Calculated properties

Calculations on a Sn-on-Zn substitution (site 6 of 7) in Ag₃Zn₇ (No. 156) (x_Sn = 14.3%) with r²SCAN+D3(BJ) (remark: doubtful) yield a DOS within ~0.4 eV of EF of 0.260 states/eV per atom. Calculations on a P-on-As substitution (site 2 of 3) in InAl₅As₆ (No. 164) (1 in every 18 substituted) with PBEsol yield a DOS within ~0.4 eV of EF of 0.300 states/eV per atom.